First-principles data

Pb substituting for Li in chalcopyrite LiInTe2 (I-42d) (1 in 8) was studied in r²SCAN, where its unit-cell edge length a equals 6.579 Å, its unit-cell parameter c equals 12.88 Å, its mean distance between the dopant and its 4 nearest neighbours equals 3.121 Å and its volume change per atom equals 4.282 %.
Zr at the Y position in YLiSe2 (R-3m) (dopant: Zr, 25%) was studied in GGA-PBE (remark: doubtful), where its total spin magnetic moment of the cell equals 0.243 μ_B and its largest local spin magnetic moment μ_spin equals 0.099 μ_B.